Computed values

Within r2SCAN+U, Ta₂VO₆ (space group C2/m) is found to have an E_form of -2.94 eV per atom.
Cu₂P₈Se₃Br₂ (space group Pbcm) was studied in r2SCAN+rVV10, where its E_form equals -0.20 eV per atom.
RbSCN (space group Pnma) was studied in r2SCAN+rVV10, where its E_form equals -0.50 eV per atom. Experimentally, RbSCN (Pbcm) has a formation enthalpy of -54 kcal/mol (thiocyanate).
Within DFT (r2SCAN), Na₂AgPbF₆ (space group R3) is found to have an E_form of -2.30 eV per atom.
Within DFT (r2SCAN), SrIn₆Ga₂ (space group P4/mmm) is found to have an E_form of -0.19 eV per atom.
Within DFT (r2SCAN), TaNi9In2 (space group P4/mmm) is found to have an E_form of -0.17 eV per atom.
Y₂Ni₃AgSn₄ (space group P-4m2) was studied in DFT (r2SCAN), where its E_form equals -0.45 eV per atom.
C₃₆H₃₀I₂P₂Pd (space group P-1) was studied in r2SCAN+rVV10, where its E_form equals 0.00 eV per atom.
Within DFT (r2SCAN), Ba6Ag5Ge (space group Immm) is found to have an E_form of -0.31 eV per atom.
Fr₂AgScBr₆ (space group Fm-3m) was studied in r2SCAN+rVV10, where its E_form equals -1.74 eV per atom.
Within r2SCAN+rVV10, K₂Hg₂Bi (space group Immm) is found to have an E_form of -0.37 eV per atom.
Ta₄VS₈ (space group P6₃/mmc) was studied in DFT (r2SCAN), where its E_form equals -1.33 eV per atom.